Calculated properties

Calculations on Cl loss from TaCl₂* to give TaCl* and Cl* on the N-terminated (10-11) facet of epsilon-TaN with optB88-vdW//rev-vdW-DF2 (remark: the same calculation in rev-vdW-DF2 missed its lab check) yield an E_a from the adsorbed reactant of 0.21 eV.

With rev-vdW-DF2, we obtain for the dissociation step SiHCH₃(a) → CH₃(a) + SiH(a) on the Si-terminated C49-TiSi₂(021) slab (bulk cell with a < c < b) (remark: this method missed its lab check) an E_a from the adsorbed reactant of 1.17 eV.

Calculations on the reaction SiIOH* → OH* + SiI* on Si-terminated hexagonal MoSi2(10-11) with RPBE//rev-vdW-DF2 yield an E_a from the adsorbed reactant of 0.15 eV.

With r2SCAN+rVV10//rev-vdW-DF2, we obtain for the decomposition of chemisorbed or physisorbed AlBrCl to surface-bound AlBr and Cl on Al/Sc-terminated Al₃Sc(111) (remark: the same calculation in rev-vdW-DF2 missed its lab check) an E_a from the adsorbed reactant of 0.21 eV.